Compound	Case	Functional	Remark	Thermochemical onset at 0 K [eV]
the gas-phase dissociative electron attachment e⁻ + GaH(NMe3) → GaH⁻ + NMe3	-	r2SCAN-D4//ωB97X-D3(BJ)	not checked against measurements	0.36
the gas-phase dissociative ionization e⁻ + CFClBr → CFBr + Cl⁺ + 2 e⁻	-	CCSD(T)//ωB97X-D3(BJ)	not checked against measurements	15.39
loss of H⁻ from AlH2(OSiH3) on gas-phase electron attachment to leave neutral AlH(OSiH3)	-	B2GP-PLYP-D3(BJ)//ωB97X-D3(BJ)	not checked against measurements	2.99
gas-phase ion-pair formation e⁻ + FeCpCl(CO) → FeCl(CO)⁺ + Cp⁻ + e⁻	-	B2GP-PLYP-D3(BJ)//ωB97X-D3(BJ)	not checked against measurements; a ground state's spin is unsure	8.79
the gas-phase ion-pair formation e⁻ + Ir(MeCp)(CO) → Ir(CO)⁺ + MeCp⁻ + e⁻	-	ωB97M-V//ωB97X-D3(BJ)	not checked against measurements; a ground state's spin is unsure	9.97
NCO⁻ formation from SiF(NCO) by gas-phase DEA with loss of neutral SiF	-	PBE0-D3(BJ)//ωB97X-D3(BJ)	not checked against measurements	1.45
gas-phase dissociative electron attachment e⁻ + AlF3(NHMe2) → AlF2(NHMe2)⁻ (as loosely held pieces) + F	-	CCSD(T)//ωB97X-D3(BJ)	not checked against measurements	6.25
gas-phase dissociative ionization e⁻ + nBuOH → CH2CH2OH⁺ (rearranged) + C2H5 + 2 e⁻	parent molecule: 1-butanol	r2SCAN-D4//ωB97X-D3(BJ)	-	9.79
gas-phase ion-pair formation e⁻ + Mo(allyl)(CO) → Mo(allyl)⁻ + CO⁺ + e⁻	-	PBE0-D3(BJ)//ωB97X-D3(BJ)	not checked against measurements; a ground state's spin is unsure	15.04
electron-impact ion-pair formation from gas-phase CoI(CO)2 producing CoI(CO)⁻ and CO⁺	-	B2GP-PLYP-D3(BJ)//ωB97X-D3(BJ)	not checked against measurements	13.60
gas-phase dissociative ionization e⁻ + OiPr → iPr⁺ + O + 2 e⁻	parent molecule: isopropoxyl radical	r2SCAN-D4//ωB97X-D3(BJ)	not checked against measurements	11.34
gas-phase dissociative electron attachment e⁻ + ZrCl(OMe) → ZrCl + OCH3⁻	-	PBE0-D3(BJ)//ωB97X-D3(BJ)	not checked against measurements; a ground state's spin is unsure	3.64
loss of Cl⁻ from MnCl(CO)3 on gas-phase electron attachment to leave neutral Mn(CO)3	-	PBE0-D3(BJ)//ωB97X-D3(BJ)	not checked against measurements; the double hybrid and the other functionals disagree	0.41
gas-phase dissociative ionization e⁻ + Hdmae → NMe2⁺ + CH2CH2OH + 2 e⁻	parent molecule: 2-dimethylaminoethanol	r2SCAN-D4//ωB97X-D3(BJ)	a ground state's spin is unsure; the ion is taken intact, though it has a lower isomer	11.60
gas-phase dissociative ionization e⁻ + B(tBu)Cl2 → BCl2 + tBu⁺ + 2 e⁻	-	PBE0-D3(BJ)//ωB97X-D3(BJ)	not checked against measurements	10.64
Cl⁻ + GeCl⁺ ion-pair channel of gas-phase GeCl2 under electron impact	-	PBE0-D3(BJ)//ωB97X-D3(BJ)	not checked against measurements	7.97
the gas-phase dissociative electron attachment e⁻ + CdCl2 → CdCl + Cl⁻	-	PBE0-D3(BJ)//ωB97X-D3(BJ)	not checked against measurements	0.32
F-loss channel forming PbOF⁻ in DEA to gaseous PbOF2	-	ωB97M-V//ωB97X-D3(BJ)	not checked against measurements	-0.58
gas-phase ion-pair formation e⁻ + W(iPr)Cl5 → W(iPr)Cl4⁺ + Cl⁻ + e⁻	-	B2GP-PLYP-D3(BJ)//ωB97X-D3(BJ)	not checked against measurements; a ground state's spin is unsure	6.39
gas-phase ion-pair formation e⁻ + GaH3(NMe3) → GaH3⁻ + NMe3⁺ + e⁻	-	B2GP-PLYP-D3(BJ)//ωB97X-D3(BJ)	not checked against measurements	8.62
gas-phase dissociative ionization e⁻ + GaMe(NHtBu) → Ga(NHtBu)⁺ + CH3 + 2 e⁻	-	PBE0-D3(BJ)//ωB97X-D3(BJ)	not checked against measurements	8.70
gas-phase ion-pair formation e⁻ + HfCl2(OiPr) → HfCl(OiPr)⁺ + Cl⁻ + e⁻	-	r2SCAN-D4//ωB97X-D3(BJ)	not checked against measurements	8.31
F⁻ + CF3OCF2⁺ ion-pair channel of gas-phase CF3OCF3 under electron impact	parent molecule: bis(trifluoromethyl) ether	CCSD(T)//ωB97X-D3(BJ)	not checked against measurements	10.21
gas-phase dissociative ionization e⁻ + Sn(acac)2 → Sn(acac) + acac⁺ (rearranged) + 2 e⁻	acac: acetylacetonato	ωB97M-V//ωB97X-D3(BJ)	not checked against measurements	11.91